Simulation summary

r²SCAN run on orthorhombic SrIrAl₄ [No. 51] finished: EFG tensor eigenvalue Vzz for Sr = -4.73 ×10²¹ V/m², (Vxx − Vyy)/Vzz at the Sr site = 0.96, Sr quadrupolar coupling constant CQ (absolute value) = 34.9 MHz, highest pure quadrupole resonance frequency of strontium = 5.35 MHz